O interstitial near the Al2O3/Al0.25Ga0.75N(0001) interface, 3.8 Å into amorphous Al2O3 from interface 1 (Ga face, (0001), of Al0.25Ga0.75N against Al2O3), bonded to 2 Al + 1 O at charge 0 and to 3 Al at charge -2; HSE06 (remark: one site in one model; a metastable level; this method missed its lab check); thermodynamic charge-state transition energy (-1/-2) measured from the valence band top of amorphous Al2O3: 1.93 eV; depth of the (-1/-2) defect level below the conduction band edge of amorphous Al2O3: 3.51 eV
TiO2:Ga,P (rutile, 1 Ga_Ti + 1 P_Ti in 16 f.u.), lowest-energy configuration in the search, zero-stress geometry, symmetry P1, a ≤ b along the parent rutile axes; LDA (remark: not checked against measurements; the rutile cell can't hold a distortion that may lower it); lattice parameter a: 4.571 Å; lattice constant b: 4.579 Å; c: 2.911 Å; volume per formula unit: 30.45 Å³; largest departure of a unit-cell angle from 90°: 0.8 °
breaking of the Ge-O bond in a cluster model of GeO2, Ge(OGeH3)2(OH)-OGeH3, by HF with H3O⁺ participation in the aqueous phase, microsolvated by 3 additional H2O, c(preassociated etchant) = 1 mol/L, associative path; PBE0-D3(BJ)/SMD//B3LYP-D4 (remark: this method missed its lab check); free energy of the pre-reaction complex with respect to the isolated reactants at 25 °C: 5.3 kJ/mol; G_rel of the 1st TS (Ge–F formation with 2-fold H transfer, 25 °C, separated reactants as reference): 35.8 kJ/mol; ΔG of the adduct intermediate with respect to the separate reactants at 25 °C: 7.5 kJ/mol; relative free energy of TS2 at 25 °C (Ge-O cleavage, separated reactants taken as zero): 24.1 kJ/mol; product-complex free energy at 25 °C, referenced to the free reactants: 4.4 kJ/mol
reaction AlH(CH3O)* → AlH* + CH3O* on Al-terminated D0₂₃-ZrAl3(110); rev-vdW-DF2 (remark: this method missed its lab check); ETS − EIS, with the adsorbed reactant as initial state: 0.59 eV
monoclinic HfO2, substitutional fluorine on the oxygen site complexed with substitutional scandium on the hafnium site, most stable configuration of each charge state; DD-r2SCAN (remark: the supercell may bias an open shell's anisotropy; not checked against measurements); lowest eigenvalue of the elastic dipole tensor in charge state -1, with the Fermi level at the VBM (positive for lattice expansion): -1.4 eV; elastic dipole P_mid (intermediate eigenvalue, positive for outward expansion of the crystal), charge -1, EF = VBM: 1.1 eV; highest principal component of the elastic dipole tensor, P_max (charge state -1, Fermi level at the valence band maximum, positive for expansion of the host): 8.6 eV
fivefold-coordinated site on GaF3(01-12), reaction Ga(CH3CN)* + 3 F* → Ga vacancy + GaF3(CH3CN)(g) at a top Ga atom (originally bonded to 5 F), 2.01 nm² supercell; RPBE//r2SCAN+rVV10 (remark: not checked against measurements); energy cost of releasing the etch product from the surface into the gas phase: 2.37 eV
Sn–O cleavage reaction SnF3–OSi(OH)3 + H2O2 in water (tin silicate cluster model, O–O bond unbroken), microsolvated by 3 extra waters, 1 mol/L etchant, metal binds the entering ligand first; PBE0-D3(BJ)/SMD//B3LYP-D4 (remark: this method missed its lab check; the metal has fewer neighbors than in many solids, so may react far more easily than its film; the metal may hold too few waters; ωB97M-V's barriers on metals are below measured ones; forms with a further bridge, which can be much lower, were left out); Gibbs free energy barrier at 25 °C (largest rise from the reactants or any preceding minimum): 71.0 kJ/mol; log10 of the pseudo-first-order Eyring rate constant per bond in s⁻¹ at 25 °C and 1 mol/L etchant: 0.4
β-ZrF4(100), reaction Zr(tfac)2* + 2 F* → Zr vacancy + ZrF2(tfac)2(g) (tfac = trifluoroacetylacetonate) at a top Zr atom (originally bonded to 6 F), 1.54 nm² cell; ωB97M-V//r2SCAN+rVV10 (remark: not checked against measurements; a state may be metastable; crowded by its periodic images); energy cost of releasing the etch product from the surface into the gas phase: 4.11 eV